DFT results

compound	space group	theory	result
triclinic InRhSb₂	P1, #1	r2SCAN+rVV10	density 7.86 g/cm³; energy above competing phases 62 meV/atom; cohesive energy 3.88 eV/atom; states at Fermi level 0.17 per eV per atom
hexagonal SbTe₃V₄	P6₃/mmc, #194	r2SCAN+rVV10	largest atomic moment 2.45 μB; magnetisation 0.00 T; size of the spin polarisation at Fermi level 0.00 %; lead of parallel spins over the best other order -105 meV per magnetic atom